Simulation summary

When La3ScO6(010) (space group Amm2) (18.7 Å thick) is calculated with HSE12s+SOC, the E_vac − E_CBM is 1.58 eV.

When the (10-10) surface of LiGaPb2O6 (space group P-31m) (14.0 Å film) is calculated with r2SCAN meta-GGA, the E_vac − E_CBM is 6.07 eV.